When the initial uptake of bis(ethylcyclopentadienyl)ruthenium after the inhibitor butanal (100 Pa; a layer with a one-molecule gap in each cell wherever it stays) on pair of bare Ru(0001) and, as its reference, amorphous TiO2 with 4.1 OH/nm² (partial pressure of the precursor: 10 Pa) is calculated with transition-state theory on optB88-vdW//r2SCAN+rVV10 (no better than guessing on published processes) (remark: r2SCAN+rVV10 missed its lab check on sticking probabilities; first steps on ideal surfaces, not a film's selectivity; one patch of a glass that a learned potential made; the limits are for a further step that takes 1 s or no time; this approach missed its lab check on selectivity; uptake on Ru(0001) may be too high; uptake on TiO2 is rough), the log10 uptake-rate ratio, Ru(0001) over TiO2, at 150 °C (lower bound) is 0.0 and the upper end of the range of log10(rate on Ru(0001) / rate on TiO2) for uptake at 150 °C is 11.5. When a C atom (in CH3; bonded to 3 H, and to O of the surface) of reacted AlMe2Cl (split into CH3AlCl (on Ir and O) and CH3 (on O)) on p(2×2)-O/Ir(111) (0.25 ML, fcc hollow) (coverage 0.98 × 10¹⁴ cm⁻²) is calculated with r2SCAN on r2SCAN+rVV10 geometries (remark: other products may be lower), the Bader charge on C in the ground state is 0.43 e, the atoms-in-molecules (AIM) charge on C with the core vacancy present and its charge counted is -0.61 e and the screening electrons gained by the adsorbate with the core hole (Bader count, which overstates charge transfer) is 0.82.